First-principles data

B2 YAg by r2SCAN meta-GGA (remark: doubtful: two programs disagree under PBEsol) -> resistivity at 300 K 17.4 μΩ cm
MgCd4S5 [I-4, #82] by r2SCAN meta-GGA -> hole mass (harmonic mean over directions) 0.445 m_e
PdGa2S4 [C2/m] by rVV10 -> lowest optical phonon at the zone centre (negative if imaginary) 27.14 cm⁻¹
Sc2GaN3 [I4/mmm, #139], at 6 GPa by M11 -> calculated smallest direct gap 6.979 eV
TaP [I4_1md, #109], -2.4% strain applied along the [110] axis by SG4 -> energy relative to the unstrained cell 12.48 meV/atom, uniaxial stress, positive in tension -10.78 GPa
Sr2OsO6 [P-3] by EV93 (remark: doubtful) -> mean electronic relative permittivity 6.494, long-wavelength refractive index (mean over directions) 2.548
Ta3V2W [Cmmm, #65] by PET-MAD-S 1.6 (machine-learned potential) (remark: without LO-TO splitting) -> highest zone-center phonon frequency 236 cm⁻¹
Co7Au [Fm-3m, #225] by DFT (PBEsol) -> elastic constant C44 155.0 GPa, largest spin moment on one atom 1.686 μB, Poisson's ratio (Hill average) 0.303, longitudinal speed of sound in a polycrystal 5.717 km/s, transverse speed of sound in a polycrystal 3.042 km/s, elastic Debye temperature 450.9 K
CaScCu2Pb2 [P-3m1] by r2SCAN meta-GGA -> volume 22.2 Å³ per atom
magnetite (Fe3O4) [Fd-3m, #227], at 5 GPa by HSE06 hybrid DFT (remark: doubtful: the run may have ended in a false, metastable or unconverged electronic or spin state) -> net magnetic moment 2.00 μB per atom [measured: Fe3O4 (spinel, Fd-3m) at ambient pressure: saturation moment per atom 0.6 μB]
Co2CuAl2 [Cm, #8] by r2SCAN meta-GGA -> calculated band gap 0.00 eV
Sr2Ir3Cu [R-3m, #166] by vdW-DF-cx -> density of states within about 0.2 eV of the Fermi level 1.020 states/eV per atom
Li2CaI4 [Cmmm, #65] by HSE06+BSE -> binding energy of the lowest direct exciton 0.665 eV, energy of the lowest bright exciton 4.255 eV, refractive index at 589 nm with excitons 2.099
Au2AgSn3In2 [P-4m2, #115] by optB88-vdW -> density of states within about 0.2 eV of the Fermi level 0.420 states/eV per atom
InAlS2 [Cm, #8] by rVV10 -> calculated band gap 0.98 eV
BaPdZn2Al [Imm2, #44], at 2 GPa by r2SCAN meta-GGA -> lowest optical phonon at the zone centre (negative if imaginary) 43.67 cm⁻¹